CoAl (Pm-3m), under a constant hydrostatic pressure of 4 GPa, in tension along [100], other stresses relaxed, stress and strain counted from the hydrostatic state | r2SCAN (remark: run without spin, though a magnetic state lies lower at the highest stress; past the first instability in r2SCAN) | lateral strain ε_lat parallel to [010] at 27.5% axial extension -7.7 % | lateral strain ε_lat parallel to [010] at 30% axial extension -8.3 % | lateral strain ε_lat parallel to [010] at 32.5% axial extension -8.7 % | lateral strain ε_lat parallel to [010] at 35% axial extension -9.1 % | lateral strain ε_lat parallel to [010] at 37.5% axial extension -9.5 % | lateral strain ε_lat parallel to [010] at 40% axial extension -9.8 %
Ru (P63/mmc), ordered alloy with As substituting for 1 of 16 Ru atoms, neutral Ru15As cell of symmetry P-6m2, in tension along [0001], other stresses relaxed | r2SCAN (remark: run without spin, though a magnetic state lies lower at the highest stress) | transverse strain perpendicular to the loading direction and to [2-1-10] at 11.1% tensile strain -2.1 % | transverse strain perpendicular to the loading direction and to [2-1-10] at 12.5% tensile strain -2.4 % | transverse strain perpendicular to the loading direction and to [2-1-10] at 15% tensile strain -2.8 %
AlSb (F-43m), in tension along [100], other stresses relaxed | r2SCAN | transverse strain perpendicular to the loading direction and to [010] at 15% tensile strain -3.6 % | transverse strain perpendicular to the loading direction and to [010] at 17.5% tensile strain -3.9 % | transverse strain perpendicular to the loading direction and to [010] at 20% tensile strain -4.2 % | transverse strain perpendicular to the loading direction and to [010] at 22.5% tensile strain -4.5 % | transverse strain perpendicular to the loading direction and to [010] at 25% tensile strain -4.8 % | transverse strain perpendicular to the loading direction and to [010] at 27.5% tensile strain -5.1 %
SnS2 (P-3m1), 1T polytype, in tension along [2-1-10], other stresses relaxed | r2SCAN+rVV10 | lateral strain ε_lat parallel to [01-10] at 15% axial extension -3.6 %
NaCl (Fm-3m), in tension along [111], other stresses relaxed | r2SCAN | transverse strain perpendicular to the loading direction and to [1-10] at 1% tensile strain -0.3 % | transverse strain perpendicular to the loading direction and to [1-10] at 2.5% tensile strain -0.7 % | transverse strain perpendicular to the loading direction and to [1-10] at 5% tensile strain -1.2 % | transverse strain perpendicular to the loading direction and to [1-10] at 7.5% tensile strain -1.7 % | transverse strain perpendicular to the loading direction and to [1-10] at 10% tensile strain -2.2 % | transverse strain perpendicular to the loading direction and to [1-10] at 12.5% tensile strain -2.6 %
CdS (P63mc), wurtzite structure, in tension along [10-10], other stresses relaxed | r2SCAN | lateral strain ε_lat parallel to [-12-10] at 15% axial extension -5.0 % | lateral strain ε_lat parallel to [-12-10] at 17.5% axial extension -5.3 % | lateral strain ε_lat parallel to [-12-10] at 19.4% axial extension -5.2 % | lateral strain ε_lat parallel to [-12-10] at 20% axial extension -5.1 % | lateral strain ε_lat parallel to [-12-10] at 20.3% axial extension -5.1 %
GaSb (F-43m), in tension along [100], other stresses relaxed | r2SCAN | transverse strain perpendicular to the loading direction and to [010] at 30% tensile strain -5.8 % | transverse strain perpendicular to the loading direction and to [010] at 32.5% tensile strain -7.0 %
BeTe (F-43m), in tension along [110], other stresses relaxed | r2SCAN | transverse strain perpendicular to the loading direction and to [001] at 15% tensile strain -0.2 % | transverse strain perpendicular to the loading direction and to [001] at 17.5% tensile strain -0.2 % | transverse strain perpendicular to the loading direction and to [001] at 20% tensile strain -0.2 % | transverse strain perpendicular to the loading direction and to [001] at 22.5% tensile strain -0.2 % | transverse strain perpendicular to the loading direction and to [001] at 25% tensile strain -0.2 % | transverse strain perpendicular to the loading direction and to [001] at 27.5% tensile strain -0.2 %
TiN (Fm-3m), ordered alloy with O substituting for 1 of 8 N atoms, neutral Ti8N7O cell of symmetry Fm-3m, in tension along [100], other stresses relaxed | r2SCAN | lateral strain ε_lat parallel to [010] at 12.5% axial extension -2.0 % | lateral strain ε_lat parallel to [010] at 15% axial extension -2.4 % | lateral strain ε_lat parallel to [010] at 17.5% axial extension -2.8 %
WC (P-6m2), WC-type structure, in compression along [2-1-10], other stresses relaxed | r2SCAN | lateral strain ε_lat normal to the plane containing the load axis and [0001] at 0.8% longitudinal compressive strain 0.2 % | lateral strain ε_lat normal to the plane containing the load axis and [0001] at 2% longitudinal compressive strain 0.6 % | lateral strain ε_lat normal to the plane containing the load axis and [0001] at 4% longitudinal compressive strain 1.1 % | lateral strain ε_lat normal to the plane containing the load axis and [0001] at 6% longitudinal compressive strain 1.7 % | lateral strain ε_lat normal to the plane containing the load axis and [0001] at 8% longitudinal compressive strain 2.2 % | lateral strain ε_lat normal to the plane containing the load axis and [0001] at 10% longitudinal compressive strain 2.5 %
W (Im-3m), ordered alloy with Li substituting for 1 of 16 W atoms, neutral W15Li cell of symmetry Pm-3m, in tension along [100], other stresses relaxed | r2SCAN | lateral strain ε_lat parallel to [010] at 15% axial extension -4.5 % | lateral strain ε_lat parallel to [010] at 17.5% axial extension -5.5 %
BeSe (F-43m), in tension along [110], other stresses relaxed | r2SCAN | lateral strain ε_lat parallel to [001] at 1% axial extension -0.4 % | lateral strain ε_lat parallel to [001] at 2.5% axial extension -1.0 % | lateral strain ε_lat parallel to [001] at 5% axial extension -2.0 % | lateral strain ε_lat parallel to [001] at 7.5% axial extension -3.0 % | lateral strain ε_lat parallel to [001] at 10% axial extension -4.1 % | lateral strain ε_lat parallel to [001] at 12.5% axial extension -5.2 %
Ru2Al3 (I4/mmm), Os2Al3-type structure, in tension along [110], other stresses relaxed | r2SCAN (remark: past the first instability in r2SCAN) | transverse strain perpendicular to the loading direction and to [001] at 10% tensile strain -1.6 % | transverse strain perpendicular to the loading direction and to [001] at 12.5% tensile strain -2.0 % | transverse strain perpendicular to the loading direction and to [001] at 15% tensile strain -2.4 % | transverse strain perpendicular to the loading direction and to [001] at 17.5% tensile strain -2.7 % | transverse strain perpendicular to the loading direction and to [001] at 20% tensile strain -3.0 % | transverse strain perpendicular to the loading direction and to [001] at 22.5% tensile strain -3.2 %
TiB2 (P6/mmm), AlB2-type structure, in tension along [2-1-10], other stresses relaxed | r2SCAN (remark: past the first instability in r2SCAN) | transverse strain perpendicular to the loading direction and to [0001] at 20% tensile strain -0.9 % | transverse strain perpendicular to the loading direction and to [0001] at 22.5% tensile strain -1.1 % | transverse strain perpendicular to the loading direction and to [0001] at 25% tensile strain -1.3 % | transverse strain perpendicular to the loading direction and to [0001] at 27.5% tensile strain -1.4 % | transverse strain perpendicular to the loading direction and to [0001] at 30% tensile strain -1.6 % | transverse strain perpendicular to the loading direction and to [0001] at 32.5% tensile strain -1.9 %
ZrN (Fm-3m), in tension along [110], other stresses relaxed | r2SCAN (remark: past the first instability in r2SCAN) | lateral strain ε_lat parallel to [001] at 37.5% axial extension -6.2 % | lateral strain ε_lat parallel to [001] at 40% axial extension -6.5 % | lateral strain ε_lat parallel to [001] at 42.5% axial extension -6.8 % | lateral strain ε_lat parallel to [001] at 45% axial extension -7.1 %
Ge (Fd-3m), ordered alloy with Ga substituting for 1 of 16 Ge atoms, neutral Ge15Ga cell of symmetry R3m, in tension along [111], other stresses relaxed | r2SCAN | transverse strain perpendicular to the loading direction and to [1-10] at 1% tensile strain -0.3 % | transverse strain perpendicular to the loading direction and to [1-10] at 2.5% tensile strain -0.5 % | transverse strain perpendicular to the loading direction and to [1-10] at 5% tensile strain -0.9 % | transverse strain perpendicular to the loading direction and to [1-10] at 7.5% tensile strain -1.2 % | transverse strain perpendicular to the loading direction and to [1-10] at 10% tensile strain -1.4 % | transverse strain perpendicular to the loading direction and to [1-10] at 12.5% tensile strain -1.5 %